{"compound": "NdLuO2Se", "space_group": "Pnnm", "method": "r2SCAN meta-GGA", "remark": "4f moments left out", "magnetic moment per atom [μB/atom]": 0.00}
{"compound": "rubidium germanium bromide", "space_group": "#9", "method": "r2SCAN+rVV10", "magnetic moment per atom [μB/atom]": 0.00}
{"compound": "RhPb2", "space_group": "#140", "method": "r2SCAN+rVV10", "magnetic moment per atom [μB/atom]": 0.00}
{"compound": "LaCu2B2C", "space_group": "I4/mmm", "method": "r2SCAN meta-GGA", "magnetic moment per atom [μB/atom]": 0.00}
{"compound": "bismuth dioxide", "space_group": "#15", "method": "r2SCAN+rVV10", "magnetic moment per atom [μB/atom]": 0.00}
{"compound": "SrPtBe", "space_group": "#194", "method": "r2SCAN meta-GGA", "magnetic moment per atom [μB/atom]": 0.00}
{"compound": "HfTiZnN", "space_group": "#63", "method": "r2SCAN meta-GGA", "magnetic moment per atom [μB/atom]": 0.00}
{"compound": "Th2TlC2Te2", "space_group": "#12", "method": "r2SCAN meta-GGA", "magnetic moment per atom [μB/atom]": 0.00}
{"compound": "YIr3B2", "space_group": "#191", "method": "r2SCAN meta-GGA", "magnetic moment per atom [μB/atom]": 0.00}
{"compound": "Sr3NiRh", "space_group": "#160", "method": "r2SCAN+rVV10", "magnetic moment per atom [μB/atom]": 0.00}
{"compound": "BaSr4O5", "space_group": "C2/m", "method": "r2SCAN meta-GGA", "magnetic moment per atom [μB/atom]": 0.00}
{"compound": "B2 RhGa", "space_group": "#221", "method": "r2SCAN meta-GGA", "magnetic moment per atom [μB/atom]": 0.00}
{"compound": "LaNiAl2", "space_group": "#63", "method": "r2SCAN meta-GGA", "magnetic moment per atom [μB/atom]": 0.00}
{"compound": "PbTiO3", "space_group": "R-3", "method": "r2SCAN meta-GGA", "magnetic moment per atom [μB/atom]": 0.00}
{"compound": "KSbO3", "space_group": "R-3", "method": "vdW-DF3-opt2", "magnetic moment per atom [μB/atom]": 0.00}
{"compound": "CsOs4P3", "space_group": "#123", "method": "DFT (PBE)", "magnetic moment per atom [μB/atom]": 0.00}